[harmonic transition-state theory on RPBE//rev-vdW-DF2] SiCl3OCH3* → SiCl2OCH3* + Cl* step on ZrSi2(021) with Si termination and axes c < a < b (remark: the saddle is mainly another motion than the bond's breaking): log10 of the backward rate constant in s⁻¹ (300 °C, per site at unit coverages) = -4.7, log10 of the reaction probability per collision from the gas (300 °C) = -14.3
[r2SCAN ΔSCF on r2SCAN+rVV10 geometries] fluorinated wurtzite ZnO(10-10), with 11.9 F per nm², surface Zn atom (bonded to 3 F and O, and to O of the adsorbate; 1.3 Å below the adsorbate-free surface's top heavy atom) beside reacted hexafluoroacetylacetone (enol) (split into C5HF6O2 (on Zn) and H (on O)), coverage 0.75 per nm² (remark: its lab check passed, but had no case like this; the surface is metastable, as it has a lower form; its calibration, in a metal, may not carry over; other products may be lower): core-level Zn 2p3/2 binding energy (from the vacuum level of the adsorbate-free surface, calibrated to one measured line) = 1028.32 eV
[DLPNO-CCSD(T)/CBS//B3LYP-D4 plus ωB97M-V/SMD solvation] S(O)2(OH)(OOH) + SiH(OH)2(SiH3) reaction yielding H2SO4 + SiH(OH)2(OSiH3) in water, pure water as a continuum only, non-dissociated solutes at 1 mol/L (remark: checked against only a few measurements): Gibbs energy of reaction at 25 °C = -579.2 kJ/mol
[r2SCAN+rVV10] 2×1-reconstructed (100) face of germanium with each row consisting of identically oriented OH–Ge–Ge–H dimers, band of the N-C stretch of CH3 bonded to N (mixed with the N-C stretch of CH2 bonded to C and N; the higher in wavenumber of 2 such; 3 modes per cell) at the reacting site after the step O-H* + Hf(NEtMe)4 → O-Hf(NEtMe)3* + HNEtMe, lateral cell size 1.3 nm² (remark: the product may have lower forms): harmonic wavenumber of the band's lowest mode = 1138 cm-1, harmonic wavenumber of the band's highest mode = 1173 cm-1, harmonic wavenumber (as seen by a field normal to the surface) = 1156 cm-1, harmonic wavenumber (as seen by a field parallel to the surface) = 1148 cm-1
[r2SCAN+rVV10//rev-vdW-DF2] Rh(acac)(CO)2* → Rh(acac)(CO)* + CO* (acac = acetylacetonate) on Rh(211) with a preadsorbed NH layer of 7.9 per nm², 1.78 nm² cell, acac: acetylacetonate (remark: the same calculation in rev-vdW-DF2 missed its lab check on clean surfaces' barriers; the barrier may be too high, as the path starts above the reactants' lowest state; the layer rearranges into a higher form than its reference, and a lower one may exist; the slab's lower magnetic state isn't used): activation barrier from the adsorbed reactant = 0.35 eV, energy of the transition state relative to the gas-phase reactant = -1.90 eV
[RPBE//rev-vdW-DF2] the reaction Ti(C6H6)2* → Ti(C6H6)* + C6H6* on Si-terminated C54-TiSi2(111) precovered with 13.2 H per nm², 1.82 nm² cell (remark: the surface itself rearranges; the layer rearranges into a lower form than its reference; the layer has a lower arrangement that the search missed; counts from the reactant's rearranged layer; the search may have missed a lower arrangement of the layer; may include a further rebuilding of the surface; DFT didn't follow the whole path; the saddle is mainly another motion than the bond's breaking; the reactant is unbound in this method, so this means little): activation barrier from the adsorbed reactant = 1.20 eV
[HSE06 hybrid DFT] gallium vacancy near the interface of SiO2 with the two polar faces of Al0.25Ga0.75N, depth 3.2 Å into Al0.25Ga0.75N from interface 1 (metal-face Al0.25Ga0.75N(0001)/SiO2 interface), bonded to 4 N (remark: one site in one model; a broken-symmetry spin state; this method missed its lab check): vertical level above valence band of Al0.25Ga0.75N (charge +1 to 0) = 1.42 eV, relaxation energy after the vertical transition (charge +1 to 0) = 0.49 eV, vertical level above valence band of Al0.25Ga0.75N (charge 0 to +1) = 0.26 eV, relaxation energy after the vertical transition (charge 0 to +1) = 0.67 eV, mass-weighted displacement ΔQ between the charge states (+1/0) = 2.3 amu^½ Å
[PBEsol on r2SCAN geometries] clean (-111) surface of monoclinic HfO2, one impact of a neutral 25 eV Kr atom, normal incidence, aimed 0.1 Å from the highest Hf atom, on a line passing 1.69 Å from O at the top and 0.10 Å from Hf 0.9 Å below the top, slab at 0 K, at the moment of greatest force on the projectile (remark: not checked against measurements; one trajectory, not a mean): potential energy (relative to the slab at rest and the projectile far away) = 17.37 eV
[harmonic transition-state theory on optB88-vdW//rev-vdW-DF2] reaction Ta((CH3)3CN)(N(CH3)2)2(NH3)* → Ta((CH3)3CN)(N(CH3)2)2(NH2)* + H* on N-terminated ε-TaN(10-11) (remark: the same calculation in rev-vdW-DF2 missed its lab check on barriers): log10 of the backward rate constant in s⁻¹ (300 °C, per site at unit coverages) = -7.2
[LAK on r2SCAN geometries] a-In-Ga-O (cation ratio In:Ga = 1:1), O atom (bonded to 1 In and 2 Ga; 2.99 Å from the defect) at interstitial H (charge -1; as H on metal; nearest metals Ga at 1.5 Å, Ga at 2.6 Å, Ga at 2.9 Å, In at 2.9 Å and Ga at 3.0 Å) (remark: such values missed their lab check; a learned potential made the glass; usually not the lowest form at this charge; includes a lasting rearrangement of the glass): quadrupole coupling C_Q of ¹⁷O = 5.01 MHz
[DD-r2SCAN] c-diindium trioxide, magnesium incorporated on the indium sublattice next to silicon incorporated on the indium sublattice, lowest-energy configuration for each charge state (remark: not checked against measurements): lowest principal value of the elastic dipole (positive if it expands the crystal) (charge 0) = -17.6 eV, middle principal value of the elastic dipole (positive if it expands the crystal) (charge 0) = -14.1 eV, highest principal value of the elastic dipole (positive if it expands the crystal) (charge 0) = -9.5 eV
[rev-vdW-DF2] clean copper (100) surface, ordered monolayer of the sulfonic acid C4H10O3S (R-SO3H → RSO3* + ½ H2, R = butyl), areal density 3.94 nm⁻², 1-molecule supercell (remark: this kind of calculation missed its lab check; such tilts were far too large): tilt of the tails from the surface normal = 48 degrees
[ωB97X-D3(BJ)] gas-phase abstraction Ru(dmbd)(CO)3 + Br → Ru(CH3C(CH2)C(CH2)CH2)(CO)3 + HBr, dmbd: 2,3-dimethylbutadiene: Hirshfeld charge on the Ru in the first product = 0.29 e, Br-H distance (new bond in the second product) = 1.42 Å, Br-H Mayer bond order (new bond in the second product) = 0.99, Hirshfeld charge on the Br in the second product = -0.10 e
[PBEsol on r2SCAN geometries] RhSi (Pnma), dissolved Y, rich limits set by the pure elements or spontaneous vacancies, ignoring other compounds (remark: the same calculation in r2SCAN missed its lab check; may not be converged with the cell's size; this route is in doubt): equilibrium activation energy of diffusion by Rh vacancies, from its most stable site (Rh-rich) = 6.20 eV, equilibrium activation energy of diffusion by Rh vacancies, from its most stable site (Si-rich) = 2.16 eV
[r2SCAN meta-GGA] Ga_Al near the a-Al2O3/a-InGaZnO4 interface, 0.4 Å into the amorphous Al2O3 from interface 2, at a site bonded to 4 O, Fermi level at the VBM of amorphous InGaZnO4, against α-Ga and fcc Al (remark: one site in one model; not checked against measurements): formation energy (charge 0) = 3.09 eV
[r2SCAN with half a core hole] a-In-Zn-O (cation ratio In:Zn = 1:1), O atom (neighbours Zn at 1.93 Å (which has 3 O), In at 2.19 Å (6 O), In at 2.20 Å (6 O), In at 2.32 Å (5 O); 2.56 Å from the defect) at an O vacancy (charge +2; the missing O was bonded to 2 In and 2 Zn; nearest metals Zn at 2.4 Å, In at 2.5 Å, Zn at 2.7 Å, In at 2.8 Å and Zn at 2.9 Å), smeared by 1 eV, energy axis anchored to the peak position measured for ZnO (remark: not checked against measurements; a learned potential made the glass): peak cross-section of the O K-edge absorption (1st of 3 peaks) = 1.09 Mb, peak cross-section of the O K-edge absorption (2nd of 3 peaks) = 0.74 Mb, peak cross-section of the O K-edge absorption (3rd of 3 peaks) = 0.79 Mb
[r2SCAN on HSE06 geometries] HfZrO4 (Pc), Sc on Hf's site next to Si on Hf's site, polar orthorhombic phase, Hf and Zr in alternate (001) planes, charge 0, spin 1/2, about C1 symmetry, nucleus: Sc with 7 O at 2.04 to 2.80 Å, part of the defect, 2.8 Å from the atom with the most spin (remark: a lower, rearranged state exists): net spin on the atom (in its Voronoi cell) = -0.002 electrons
[DFT (PBEsol)] amorphous InGaZnO4 with 6.9 OH/nm², band of the Ga-O stretch of O bonded to Ga and Si (mixed with the antisymmetric Si-Cl stretch of Cl bonded to Si; Si-Cl stretch of Cl bonded to Si; one mode per cell) at the reacting site after the step O-H* + Si2Cl6 → O-Si(SiCl3)Cl2* + HCl (SiCl3 = trichlorosilyl), lateral cell size 1.2 nm² (remark: one small patch, and a learned potential made the glass; the product may have lower forms): mean length of the stretching bonds = 1.809 Å
[HSE06 on r2SCAN geometries] a-In-Ga-O (cation ratio In:Ga = 3:1), O atom (bonded to 3 In; 3.61 Å from the defect) at an O vacancy (charge 0; the missing O was bonded to 3 In and 1 Ga; nearest metals In at 1.8 Å, In at 2.0 Å, Ga at 2.1 Å, In at 2.7 Å and Ga at 3.7 Å) (remark: such values missed their lab check; a learned potential made the glass; it may ionize in a larger cell; the sign means little, as η is near 1): quadrupole coupling C_Q of ¹⁷O = -2.82 MHz
[PBEsol ΔSCF on HSE06+D3(BJ) geometries] non-crystalline SiO2 on top of a single MoS2 monolayer, S atom (bonded to 3 Mo at 2.35 to 2.36 Å; 1.0 Å from the defect's centre; 1.8 Å into the monolayer MoS2 from the interface) at an S vacancy (charge +1; spin moment 1 μB; 1.5 Å into the monolayer MoS2 from the interface) in a stack (remark: atoms' shifts narrowly missed their lab check; one small model of the interface; the mean of any spin-split line; includes a wider rearrangement of the stack; atoms move off their sites): core-level S 2p binding-energy shift (relative to the mean line inside the monolayer MoS2 without the defect) = 0.13 eV
[r2SCAN meta-GGA] a-In-Ga-O (cation ratio In:Ga = 1:2), O atom (bonded to 1 In and 2 Ga; 2.84 Å from the defect) at interstitial H (charge -1; as a hydroxyl; nearest metals Ga at 2.4 Å, Ga at 2.5 Å, Ga at 2.5 Å, In at 2.9 Å and Ga at 3.2 Å) (remark: such values missed their lab check; a learned potential made the glass; metals trap two of the electrons, and in HSE06 such forms are almost never as stable as charge +1): quadrupole coupling C_Q of ¹⁷O = 5.66 MHz, field-gradient asymmetry η = 0.46
[harmonic transition-state theory on rev-vdW-DF2] Ru–ring bond cleavage in Ru(cyclo[CCHCHCHCH])(C2H5)(CO)2* on Ru(10-11) to give adsorbed Ru(C2H5)(CO)2 and adsorbed cyclo[CCHCHCHCH] (remark: this method missed its lab check on barriers): log10 of the backward rate constant in s⁻¹ (300 °C, per site at unit coverages) = 6.3
[optB88-vdW//rev-vdW-DF2] Al(N(CH3)2)2I adsorbed on Al/Cu-terminated θ-CuAl2(101) (remark: the same calculation in rev-vdW-DF2 missed its lab check on binding energies): harmonic free energy of adsorption at 10 Pa (200 °C) = -0.98 eV, harmonic free energy of adsorption at 10 Pa (300 °C) = -0.65 eV, harmonic free energy of adsorption at 10 Pa (400 °C) = -0.33 eV
[ωB97M-V/C-PCM//B3LYP-D4] Y(OH)2(H2O)-OSi(OH)3 + OH⁻ reaction in water (Y–O bond breaking, Y silicate cluster model), 3 more waters included explicitly, 1 mol dm⁻³ etchant, proceeds by hydrolysis (remark: this method missed its lab check; includes the metal's uptake of water; the metal may hold too few waters; forms with a further bridge, which can be much lower, were left out): Gibbs energy of the product complex relative to the separated reactants (25 °C) = -100.2 kJ/mol